Simulation summary

Calculations on the (110) surface of KNa2Sb in Fm-3m (10.9 Å film) with HSE (remark: doubtful: it includes the strain energy of another functional's geometry) yield a surface energy γ of 0.37 J/m2. With DFT-LDA, we obtain for the (100) surface of Ag2CuSnTe4 in I-42m (6.1 Å film) (remark: doubtful: it includes the strain energy of another functional's geometry) a surface energy γ of 0.57 J/m2. With HSE12s, we obtain for the (100) surface plane of orthorhombic Ta2Si in Pnma, orthorhombic (t_film = 16.8 Å) (remark: doubtful: it includes the strain energy of another functional's geometry) a surface energy γ of 3.58 J/m2. With r²SCAN, we obtain for the (100) surface plane of tetragonal BaAg2BSe4 in I-42m, tetragonal (t_film = 17.0 Å) a surface energy γ of 0.42 J/m2. Calculations on the (010) surface of Rh5Al in Cmmm (11.4 Å film) with PET-OMat-S (machine-learned potential) yield a surface energy γ of 2.25 J/m2. Calculations on the (101) surface plane of tetragonal U3Si (t_film = 9.7 Å) with HSE03 (remark: doubtful: it includes the strain energy of another functional's geometry) yield a surface energy γ of 1.80 J/m2. With r²SCAN, we obtain for the (100) surface plane of tetragonal AgCuAl2Te4 in I-42m, tetragonal (t_film = 15.2 Å) a surface energy γ of 0.78 J/m2. With HSE, we obtain for the (100) surface plane of tetragonal SrPtGa3 in I4mm, tetragonal (t_film = 13.1 Å) (remark: doubtful: it includes the strain energy of another functional's geometry) a surface energy γ of 0.93 J/m2. With optB86b-vdW, we obtain for the (100) surface of Cu2In2Sb in C2/m (12.9 Å film) (remark: doubtful: it includes the strain energy of another functional's geometry) a surface energy γ of 0.61 J/m2. Calculations on the (100) surface plane of tetragonal Ir2Zn2B in P4/mbm, tetragonal (t_film = 11.3 Å) with MS-PBEl (remark: doubtful: it includes the strain energy of another functional's geometry) yield a surface energy γ of 2.48 J/m2. With mBEEF, we obtain for the (11-20) surface of AlBiS2 in R-3m (5.2 Å film) (remark: doubtful: it includes the strain energy of another functional's geometry) a surface energy γ of 0.44 J/m2. With EAM (force field), we obtain for the (100) surface plane of tetragonal ZrTaAg in P4/nmm, tetragonal (t_film = 5.1 Å) a surface energy γ of 1.74 J/m2. Calculations on the (110) surface plane of tetragonal Ga2PBi in I-42d, tetragonal (t_film = 8.3 Å) with SCAN (remark: doubtful: it includes the strain energy of another functional's geometry) yield a surface energy γ of 0.60 J/m2. Calculations on the (101) surface plane of tetragonal Nb4GaSb2 in I4/mcm, tetragonal (t_film = 4.5 Å) with HSE (remark: doubtful: it includes the strain energy of another functional's geometry) yield a surface energy γ of 1.61 J/m2. Calculations on the (110) surface plane of full-Heusler Rh2NiSn (t_film = 6.5 Å) with r²SCAN (remark: doubtful: it includes the strain energy of another functional's geometry) yield a surface energy γ of 1.48 J/m2. Calculations on the (100) surface of Ba2SrGe6 in Immm (7.0 Å film) with PET-OMat-S (machine-learned potential) yield a surface energy γ of 0.54 J/m2.